DFT results

SiH3Cl adsorbed on Si-terminated tetragonal MoSi2(112) precovered with 8.1 Cl per nm², 1.24 nm² cell / rev-vdW-DF2 (remark: the surface itself rearranges; the layer has a lower arrangement that the search missed; may include a further rebuilding of the surface) / Si-H bond length within the adsorbate: 1.49 Å / Si-Cl bond length within the adsorbate: 2.07 Å